Within ωB97M-V//r2SCAN+rVV10, the reaction Hf* + 4 F* + 4 Zn(C2H5)2(g) → Hf vacancy + Hf(C2H5)4(g) + 4 ZnF(C2H5)(g) at a top Hf atom (originally bonded to 6 F) on HfF₄ (100) surface (cell area 1.52 nm²) (remark: r2SCAN+rVV10 missed its lab check on which materials etch) is found to have an overall reaction energy per atom removed of 8.58 eV.

Within ωB97M-V//r2SCAN+rVV10, the reaction Al* + 3 F* + 2 HBr(g) → Al vacancy + AlFBr2(g) + 2 HF(g) at a top Al atom (originally bonded to 3 F and 3 O) on fluorinated α-Al2O3(0001), with 10.2 F per nm² (in a rebuilt form of the surface, 1.37 nm² cell) (remark: r2SCAN+rVV10 missed its lab check on which materials etch; the starting site has a lower form; the surface has many rebuilt forms, and lower ones may exist) is found to have an overall reaction energy per atom removed of 5.01 eV.

Within r2SCAN+rVV10, the reaction Al* + 3 F* + 2 H(Me2amd)(g) → Al vacancy + AlF(Me2amd)2(g) + 2 HF(g) (Me2amd = N,N'-dimethylacetamidinate) at a top Al atom (originally bonded to 5 F) on amorphous AlF₃ (cell area 1.39 nm²) (remark: this method missed its lab check on which materials etch; one site of one small amorphous model) is found to have an overall reaction energy per atom removed of 4.59 eV.

Within rev-vdW-DF2//r2SCAN+rVV10, the etch reaction LiF(s) + pyridine(g) → LiF(py)(g) (py = pyridine) of bulk LiF crystal in Fm-3m (remark: only r2SCAN+rVV10 has a lab check's verdict) is found to have an overall reaction energy per atom removed of 1.80 eV.

Within rev-vdW-DF2//r2SCAN+rVV10, the reaction Hf* + 4 Cl* + 2 H2(g) → Hf vacancy + HfH2Cl2(g) + 2 HCl(g) at a top Hf atom (originally bonded to 4 O and 3 Cl) on chlorinated m-HfO₂(1̄11), Cl areal density 9.2 × 10¹⁴ cm⁻² (cell area 1.31 nm²) (remark: r2SCAN+rVV10 missed its lab check on which materials etch; includes the strain of a crowded layer; may include a rearrangement of the surface) is found to have an overall reaction energy per atom removed of 4.88 eV.

The reaction Zr* + 4 F* + 2 SiCl4(g) → Zr vacancy + ZrF2Cl2(g) + 2 SiFCl3(g) at a top Zr atom (originally bonded to 6 F) on β-ZrF₄ (1̄11) facet (cell area 1.80 nm²) was studied in HSE06-D3(BJ)//r2SCAN+rVV10 (remark: r2SCAN+rVV10 missed its lab check on which materials etch), where its overall reaction energy per atom removed equals 1.84 eV.

The reaction La* + 3 Cl* + 2 NH3(g) → La vacancy + LaCl3(NH3)2(g) at a top La atom (originally bonded to 8 Cl) on LaCl₃ (101̄0) surface (cell area 1.96 nm²) was studied in rev-vdW-DF2//r2SCAN+rVV10 (remark: not checked against measurements), where its overall reaction energy per atom removed equals 2.34 eV.

The reaction Ga* + 3 F* + Htfac(g) → Ga vacancy + GaF2(tfac)(g) + HF(g) (tfac = trifluoroacetylacetonate) at a top Ga atom (originally bonded to 3 F and 2 O) on fluorinated β-Ga₂O₃(010) with 11.6 F/nm² (cell area 1.37 nm²) was studied in r2SCAN+rVV10 (remark: this method missed its lab check on which materials etch; the surface is metastable, as it has a lower form), where its overall reaction energy per atom removed equals 4.04 eV.

Within rev-vdW-DF2//r2SCAN+rVV10, the reaction La* + 3 F* + HCOOH(g) → La vacancy + LaF2(HCOO)(g) + HF(g) at a top La atom (originally bonded to 9 F) on LaF₃ (0001) surface (cell area 1.33 nm²) (remark: r2SCAN+rVV10 missed its lab check on which materials etch) is found to have an overall reaction energy per atom removed of 5.19 eV.

The reaction Ga* + 3 F* + 3 HCl(g) → GaCl3(g) + 3 HF(g) at the added Ga atom (originally bonded to 6 F) on GaF₃(011̄2) with one added GaF₃ unit (cell area 2.01 nm²) was studied in RPBE//r2SCAN+rVV10 (remark: r2SCAN+rVV10 missed its lab check on which materials etch), where its overall reaction energy per atom removed equals -0.14 eV.

Within r2SCAN+rVV10, the reaction Hf* + 4 F* + 3 HNMe2(g) → Hf vacancy + HfF(NMe2)3(g) + 3 HF(g) at a top Hf atom (originally bonded to already come out onto the surface, 6.3 Å from its site, and has 6 F) on fluorinated (1̄11)-oriented slab of monoclinic HfO₂ with 18.3 × 10¹⁴ fluorine atoms per cm² (rebuilt surface, 1.31 nm² simulation cell) (remark: this method missed its lab check on which materials etch; the surface has many rebuilt forms, and lower ones may exist; the surface is metastable, as it has a lower form) is found to have an overall reaction energy per atom removed of 6.30 eV.

The reaction Cu* + 2 Cl* + CH4(g) → Cu vacancy + CuCl(CH3)(g) + HCl(g) at a top Cu atom (originally bonded to 4 Cl) on CuCl₂ (001) surface (cell area 1.67 nm²) was studied in RPBE//r2SCAN+rVV10 (remark: r2SCAN+rVV10 missed its lab check on which materials etch; a lower magnetic state may exist; its electronic state is in doubt), where its overall reaction energy per atom removed equals 2.68 eV.

Within ωB97M-V//r2SCAN+rVV10, the reaction Zn* + 2 F* + H(Me2amd)(g) → Zn vacancy + ZnF(Me2amd)(g) + HF(g) (Me2amd = N,N'-dimethylacetamidinate) at a top Zn atom (originally bonded to 4 F and 1 O) on (101̄0) surface of fluorinated wurtzite-type ZnO, 11.9 F atoms/nm² (cell area 1.34 nm²) (remark: r2SCAN+rVV10 missed its lab check on which materials etch; the surface is metastable, as it has a lower form) is found to have an overall reaction energy per atom removed of 2.54 eV.

The reaction Cu* + Hacac(g) → Cu(acac)(g) + 0.5 H2(g) at the added Cu atom (originally bonded to 3 Cu) on Cu(111) with an adatom (cell area 1.37 nm²) was studied in r2SCAN+rVV10 (remark: not checked against measurements), where its overall reaction energy per atom removed equals 1.56 eV.

Within rev-vdW-DF2//r2SCAN+rVV10, the reaction In* + 3 F* + 3 CH4(g) → In vacancy + In(CH3)3(g) + 3 HF(g) at a top In atom (originally bonded to 6 F) on InF₃ (011̄2) surface (cell area 1.17 nm²) (remark: r2SCAN+rVV10 missed its lab check on which materials etch) is found to have an overall reaction energy per atom removed of 6.83 eV.

The reaction In* + 3 HCl(g) + CO(g) → In vacancy holding 3 H + InCl3(CO)(g) at a top In atom (originally bonded to 5 O) on bare bixbyite In₂O₃(111) surface (cell area 1.78 nm²) was studied in r2SCAN+rVV10 (remark: not checked against measurements; the last uptake includes an O atom's return to its site), where its overall reaction energy per atom removed equals -1.70 eV.